DFT results

| compound | space group | case | method | average DOS within approximately ±0.4 eV of the Fermi level [states/eV per atom] |
|---|---|---|---|---|
| ordered Hf1.5Zr1.5In4 | Amm2 | - | WC | 0.661 |
| low-temperature orthorhombic lanthanum copper oxide | - | Cl_O (6-fold site), 1 of 16 replaced | MVS | 0.136 |
| Ag4SnSe5 | I4/m | neutral Se-on-Ag antisite, 40-atom cell | r2SCAN+SOC | 0.402 |
| ordered Mg0.5Zn1.5LaAl2 | C222 | Hg_Al (site 1 of 3), 1 of 12 replaced | mTASK | 0.284 |